DFT results

## amorphous SiO2 with 4.1 OH groups/nm², N atom (in C6H16NSi; bonded to 2 C and Si; accepting an H bond from O) of the adsorbed product of the step O-H* + SiMe3(NEt2) → O-SiMe2(NEt2)* + CH4, adsorbed at a surface density of 0.69 × 10¹⁴ per cm²
r2SCAN+rVV10 results
remark: one small patch, and a learned potential made the glass; the surface is metastable, as it has a lower form; the product may have lower forms
interatomic distance between bonded N and C atoms: 1.48 Å
interatomic distance between bonded N and Si atoms: 1.76 Å
accepted H-bond length (H···acceptor, O donor): 1.75 Å
vertical distance above the highest heavy atom of the adsorbate-free surface: 0.4 Å

## a free-standing (01-12) film of 8 cation layers cut from α (corundum, R-3c) Al2O3, indexed on a 4.8 × 4.8 × 13.0 Å cell, with 2 H2O taken up on each face per 24 Å² cell
LDA on r2SCAN+rVV10 geometries results
remark: the same calculation in r2SCAN+rVV10 missed its lab check
surface energy per unit area (mean of both faces, relative to the crystal and free H2O at 0 K): -0.79 J/m2
integral adsorption energy per H2O, starting from the uncovered film (negative for exothermic uptake): -2.144 eV

## a-InGaZnO4 at a low density of 5.53 g/cm³, O atom (of a hydroxyl; neighbours Ga at 1.95 Å (which has 4 O), Zn at 2.07 Å (5 O), Zn at 2.36 Å (5 O); H at 0.968 Å; 0.97 Å from the defect) at interstitial H (charge +1; as a hydroxyl; nearest metals Ga at 2.3 Å, Zn at 2.6 Å, Zn at 2.9 Å, Zn at 3.6 Å and Zn at 3.6 Å), spectrum broadened by 1 eV, photon energies calibrated using the experimental ZnO peak
r2SCAN with a full core hole results
remark: not checked against measurements; a learned potential made the glass; includes a lasting rearrangement of the glass
O K-edge σ_abs at peak 1 of 3: 1.83 Mb
O K-edge XANES peak height (absolute cross section, 2nd of 3 peaks): 0.75 Mb
absolute height of the 3rd of 3 oxygen K-edge absorption peaks: 0.52 Mb

## diamond cubic Si [Fd-3m, no. 227], substitutional chromium dopant (Cr_{Si}), charge -1, spin 3/2, about C3v symmetry, nucleus: Si with 4 Si at 2.36 Å, 3.84 Å from the atom with the most spin, mean of 6 alike
HSE06 results
remark: the isotropic part lacks core polarization
Fermi-contact hyperfine coupling a for silicon-29: -4.36 MHz
anisotropic part b of the silicon-29 hyperfine interaction (where A∥ = a + 2b): -0.22 MHz

## SiO2 (amorphous) on MoS2 (monolayer), Si atom (bonded to 4 O at 1.60 to 1.64 Å; 7.6 Å into the amorphous SiO2 from the interface) in a stack
r2SCAN ΔSCF on HSE06+D3(BJ) geometries results
remark: atoms' shifts narrowly missed their lab check; one small model of the interface; the frozen core made Si's shifts 12% too large in test molecules
Si 2p core-electron binding energy shift (ΔCEBE), with the a-SiO2 interior average set to zero: 0.04 eV

## bare a-HfO2, ligand transfer O* + Hacnac → O-H* + acnac* (acnac = 4-iminopent-2-en-2-olate), which hands acnac to a top Hf atom (originally bonded to 5 O), surface area of 1.19 nm² per cell
HSE06-D3(BJ)//r2SCAN+rVV10 results
remark: not checked against measurements; one patch of a glass that a learned potential made
activation energy from the adsorbed state: 0.38 eV
transition state energy with respect to the separated reactants: -2.15 eV
Eb,rev: 0.05 eV

## Ta at the Σ5 (001) twist grain boundary in bcc Mo, substituting for Mo, 1.01 solute atoms per nm²
LAK + Landauer transport results
remark: the same calculation in r2SCAN missed its lab check on pure metals' clean boundaries; may not be converged
change in specific resistance relative to the clean grain boundary: 0.020 fΩ m²
area-specific resistance: 1.21 fΩ m²
mean electron reflectance: 59.0 %
Landauer conductance per unit cross-sectional area: 0.4896 ×10¹⁵ S/m²

## aqueous Ge–Sn oxidation reaction between H2O2 and the GeF3–SnH3 molecular cluster model of GeSn, stepwise oxidative pathway, 1 M etchant, 3 added explicit waters
PBE0-D3(BJ)/SMD//B3LYP-D4 results
remark: this method missed its lab check; the change with temperature is unreliable
log10 of the Eyring rate constant per bond (s⁻¹) at 80 °C and 1 M etchant: -1.8

## beta-SiC, strontium dopant on a carbon site (Sr_{C}), dopant-favourable growth limit, (Δμ_Sr, Δμ_C) = (-0.88, -0.41) eV with respect to the elements
r2SCAN with HSE06 band edges results
remark: not converged with the cell's size; an unsure finite-size correction; not checked against measurements
charge-state +4 formation energy (EF at the VB maximum): 6.61 eV
charge-state +3 formation energy (EF at the VB maximum): 7.41 eV

## gaseous SbOF2⁻, singlet, anion of: difluorooxoantimony
ωB97X-D3(BJ) results
ZPE: 0.158 eV

## gaseous Zn(dmae)2, name: bis(2-dimethylaminoethoxo)zinc
B2GP-PLYP-D3(BJ)//ωB97X-D3(BJ) results
remark: not checked against measurements; the ion is at best metastable; a dipole-bound anion wouldn't show in this basis
adiabatic electron affinity: -0.55 eV

## clean Cu(111) surface, C atom (in C4FeO4; bonded to O and Fe, and to Cu of the surface; one of 2 alike) of reacted Fe(CO)5 (split into C4FeO4 (on Cu) and CO (on Cu)), adsorbed at a surface density of 1.14 × 10¹⁴ per cm²
r2SCAN ΔSCF on r2SCAN+rVV10 geometries results
remark: its lab check passed, but had no case like this; other products may be lower
EB(C 1s) (EF = 0, calibrated to one experimental line): 285.82 eV